{"formula": "SiO2(101) (α-cristobalite, 4.9 single silanols/nm²)", "case": "band of the bend of OH bonded to Si (mixed with the Si-O stretch of OH bonded to Si; motion of the slab's own bonds; the lower in wavenumber of 2 such; one mode per cell) at the reacting site before the step O-SiMe3* + AlMe3 → O-AlMe2* + SiMe4 (earlier: SiMe3(NMe2) binds at O-H and loses NMe2 as HNMe2), cell area 1.6 nm²", "xc": "DFT-PBEsol", "remark": "not checked against measurements", "infrared intensity (per cell, field normal to the surface) [km/mol]": 6.7}